{"compound": "bond cleavage in adsorbed SiBr4 yielding SiBr3* + Br* on the Mo/Si termination of tetragonal MoSi2(110)", "method": "rev-vdW-DF2", "remark": "the barrier may be too low, as DFT didn't follow the whole path", "Br-Si distance in the transition state (breaking bond) [Å]": 3.89, "magnitude of the transition state's imaginary frequency (rigid slab) [cm-1]": 25, "net Bader charge on the adsorbate in the transition state [e]": -0.92, "zero-point correction to the forward barrier [eV]": 0.00}